DFT results

Within LDA, a stack of α-In2Se3 (fourfold side down), α-In2Se3 (fourfold side down) and α-In2Se3 (fourfold side up) (bottom to top) in AbBcA BcCaB CbAaC stacking (stacking listed bottom to top, anions in uppercase) (remark: not checked against measurements; rough, as the gap is nearly or fully closed) is found to have an electrostatic potential step (vacuum above minus below) of -717.6 mV and an out-of-plane 2D polarization (positive upward) of -6.354 pC/m. CH2CCCCH2 on Co/Si-terminated CoSi2(110) was studied in r²SCAN+rVV10//rev-vdW-DF2 (remark: the same calculation in rev-vdW-DF2 missed its lab check on binding energies), where its harmonic free energy of adsorption at 10 Pa (200 °C) equals -2.19 eV, its harmonic free energy of adsorption at 10 Pa (300 °C) equals -1.88 eV and its harmonic free energy of adsorption at 10 Pa (400 °C) equals -1.56 eV.